Calculated properties

ordered Mg$_{0.5}$Zn$_{0.5}$Cl$_2$ (P2/m), in the unit cell of CdZnCl$_4$ by DFT (LDA) -> calculated smallest direct gap 3.666 eV
Au$_5$Sb (R32), under biaxial strain of -1.6% in the (0001) plane by WC -> density of states within about 0.2 eV of the Fermi energy 0.360 states/eV per atom
FeGe$_4$Mn (I422), under biaxial strain of +2% in the (100) plane by DFT-PBEsol -> V/N 14.4 Å3/atom
BiGa$_2$In$_2$P$_3$ (Cm) by DFT-PBE -> V/N 26.6 Å3/atom